{"formula": "InGaN2", "sg": "Cm", "case": "-1.5% biaxial strain in the (010) plane", "xc": "GFN1-xTB (tight binding)", "V/N [Å^3/atom]": 15}
{"formula": "Li2NbOsO6", "sg": "R3", "case": "-2.4% biaxial strain in the (0001) plane", "xc": "DFT-PBE", "V/N [Å^3/atom]": 10}
{"formula": "Al3N2P", "sg": "#44", "xc": "DFT-PBE", "E_f [eV per atom]": -1.0}
{"formula": "LiCo3C", "sg": "#221", "case": "spin-paired calculation", "xc": "RPBE", "density of states within about 0.2 eV of the Fermi energy [states/eV per atom]": 1.387}
{"formula": "Fe7IrMnNi5", "sg": "#99", "xc": "DFT (r2SCAN)", "calculated electronic band gap [eV]": 0.0}
{"formula": "CdZn3S2Se2", "sg": "#35", "case": "+1.6% (100) biaxial strain", "xc": "DFT-PBE", "hole effective mass m_h* harmonically averaged over directions [m_e]": 0.273, "ΔE vs. the undeformed cell [meV per atom]": 3.798, "mean biaxial stress (tension positive) [GPa]": 1.716}
{"formula": "CdAg", "sg": "#221", "xc": "DFT (LDA)", "remark": "without LO-TO splitting", "highest-frequency Γ mode without LO–TO splitting [cm-1]": 145}
{"formula": "Ga5AlN6", "sg": "#8", "xc": "PET-MAD-S 1.6 (machine-learned potential)", "bulk modulus K [GPa]": 192}
{"formula": "Ge9C", "sg": "#8", "case": "+3% (010) biaxial strain", "xc": "GFN1-xTB (tight binding)", "density of states within about 0.2 eV of the Fermi energy [states/eV per atom]": 0.040, "ΔE vs. the undeformed cell [meV per atom]": 16.83, "mean biaxial stress (tension positive) [GPa]": 4.017}
{"formula": "TaTe4", "sg": "P4/mcc", "case": "-3.6% biaxial strain in the (001) plane, other dimensions held", "xc": "PET-MAD-S 1.6 (machine-learned potential)", "ΔE vs. the undeformed cell [meV per atom]": 21.98, "mean biaxial stress (tension positive) [GPa]": -3.587}
{"formula": "chalcopyrite ZnSnP2", "xc": "DFT (LDA)", "electron band mass [m_e]": 0.07}
{"formula": "Mg4VN4", "sg": "#215", "case": "+1.2% (110) biaxial strain", "xc": "DFT-PBEsol", "theoretical density [g/cc]": 3.062, "mean nearest-neighbour distance [Å]": 2.051, "shortest N–neighbor distance in the first coordination shell [Å]": 1.992, "longest N–neighbour distance in the first coordination sphere [Å]": 2.158, "lattice strain Δd/d_0 of the (110) planes [%]": -0.807}